When AuGeSiP$_{3}$ (Cm, no. 8) is calculated with DFT-r2SCAN, the crystal density is 5.450 g cm⁻³, the mean nearest-neighbour distance is 2.280 Å, the a is 12.63 Å, the unit cell dimension b is 3.795 Å, the cell length c is 5.508 Å and the angle β between the conventional lattice vectors a and c is 115.7 °. When Ba$_{2}$LaTaS$_{6}$ (R$\bar{3}$, no. 148) is calculated with DFT-PBEsol, the formation energy per atom is -1.76 eV per atom. When ScInO$_{2}$ (P6$_{3}$/mmc, no. 194) is calculated with MACE-MPA-0 (machine-learned potential), the cell volume per atom is 14.8 Å^3/atom. We ran DFT-HSE06 on LaSc2Ga3 (P4/mmm) (+0.8% biaxial strain in the (001) plane) and found that its cell volume per atom is 21.5 Å^3/atom. When Ca$_{2}$MgAl$_{6}$C$_{6}$ (P$\bar{3}$1m, no. 162) is calculated with WC (remark: doubtful: it includes the strain energy of another functional's geometry), the formation energy per atom is -0.21 eV per atom. When MgZr2Ti (P4/mmm) is calculated with HISS+SOC, the calculated band gap E$_{g}$ is 0.00 eV. We ran DFT-PBEsol on Al$_{5}$P$_{2}$AsSb$_{2}$ (R3m, no. 160) (remark: without LO-TO splitting) and found that its maximum zone-center phonon frequency (no LO-TO splitting) is 435 cm⁻¹. We ran DFT-HSE06 on CuAg$_{3}$Si$_{2}$Se$_{6}$ (P1, no. 1) (at 0.5 GPa) and found that its calculated minimum direct band gap is 1.797 eV. When BaSr$_{3}$Te$_{2}$Br$_{4}$ (Pm, no. 6) is calculated with LDA (VWN) (remark: doubtful: it includes the strain energy of another functional's geometry), the energy relative to the composition-weighted average of Sr$_{2}$TeBr$_{2}$ and Ba$_{2}$TeBr$_{2}$ in their R$\bar{3}$m forms is 3.366 meV atom⁻¹. We ran mBEEF on Nb$_{2}$Mn$_{3}$Si (R$\bar{3}$m, no. 166) and found that its magnetic moment per atom is 0.73 μB per atom. When Si$_{5}$C (Imm2, no. 44) is calculated with PET-OMAD-S (machine-learned potential), the cell volume per atom is 16.2 Å^3/atom. When Ag$_{2}$Cu$_{3}$ (R$\bar{3}$m, no. 166) is calculated with DFT-PBEsol, the bulk modulus B is 125 GPa.